monoclinic Ti$_{3}$VC$_{2}$N$_{2}$ (Cm) was studied in GFN1-xTB (tight binding), where its frequency of the lowest Γ-point optical mode (negative values denote imaginary frequencies) equals 188.2 cm^-1.

Within SevenNet-0 (machine-learned potential), tetragonal NbW$_{3}$ (P4/mmm) is found to have a frequency of the lowest Γ-point optical mode (negative values denote imaginary frequencies) of 68.17 cm^-1.

Within DFT (PBEsol), cubic BaTaSbO$_{6}$ (F-43m) is found to have a frequency of the lowest Γ-point optical mode (negative values denote imaginary frequencies) of 127.3 cm^-1, an average high-frequency dielectric constant of 4.698, a mean long-wavelength refractive index of 2.167 and a birefringence Δn (n$_{e}$ − n$_{o}$) of 0.000.

orthorhombic TiVSi$_{2}$ (Pmmm) was studied in DFT (r2SCAN), where its frequency of the lowest Γ-point optical mode (negative values denote imaginary frequencies) equals 89.87 cm^-1.

tetragonal ZrTiN$_{2}$ (P4/mmm) (biaxially strained by -0.8% in the (001) plane) was studied in DFT (PBEsol), where its frequency of the lowest Γ-point optical mode (negative values denote imaginary frequencies) equals 229.0 cm^-1.

tetragonal Pb$_{3}$Sn$_{2}$S$_{7}$ (I4/mmm) was studied in PET-OMat-S (machine-learned potential), where its frequency of the lowest Γ-point optical mode (negative values denote imaginary frequencies) equals -109.0 cm^-1.

rhombohedral Sn$_{3}$GeO$_{8}$ (R-3) was studied in rigid-ion Morse (force field), where its frequency of the lowest Γ-point optical mode (negative values denote imaginary frequencies) equals 121.0 cm^-1.

tetragonal SnGeSi$_{6}$ (P-42m) was studied in PET-OMat-S (machine-learned potential), where its frequency of the lowest Γ-point optical mode (negative values denote imaginary frequencies) equals 81.40 cm^-1.